{"formula": "amorphous InGaZnO4 of low density (5.53 g/cm³)", "case": "O atom (neighbours Ga at 1.81 Å (which has 5 O), Zn at 1.92 Å (4 O), Zn at 1.93 Å (4 O); 3.36 Å from the defect) at an O vacancy (charge 0; the missing O was bonded to 2 In and 1 Ga; nearest metals Ga at 1.2 Å, In at 1.8 Å, In at 2.6 Å, Ga at 3.3 Å and Zn at 3.6 Å)", "xc": "HSE06 on r²SCAN geometries", "remark": "such values missed their lab check; a learned potential made the glass; the sign means little, as η is near 1", "quadrupole coupling C_Q of ¹⁷O [MHz]": 3.75, "field-gradient asymmetry η": 0.97}